First-principles data

At the r²SCAN+rVV10 level, wurtzite GaN alloyed with Sb at 33.3% of the cation sites (stress-free, one quasi-random Ga32Sb16N48 cell) (remark: not checked against measurements; functionals disagree widely) shows an electromechanical coupling factor kt² of 6.3 %.
At the r²SCAN level, (Ca, Zr)-codoped w-AlN with Ca on 16.7% and Zr on 16.7% of cation sites (stress-free, one quasi-random Al32Ca8Zr8N48 cell) (remark: the same calculation in r2SCAN+rVV10 missed its lab check) shows an electromechanical coupling factor kt² of 9.4 %.
According to LDA, (Mg, Hf)-codoped w-AlN with Mg on 16.7% and Hf on 16.7% of cation sites ((0001) film at 0% biaxial strain, one quasi-random Al32Mg8Hf8N48 cell) (remark: the same calculation in r2SCAN+rVV10 missed its lab check) has an electromechanical coupling factor kt² of 21.7 %.
At the LDA level, wurtzite GaN with Lu on 33.3% of the cation sites ((0001) film at +1% biaxial strain, one quasi-random Ga32Lu16N48 cell) (remark: not checked against measurements) shows an electromechanical coupling factor kt² of 14.8 %.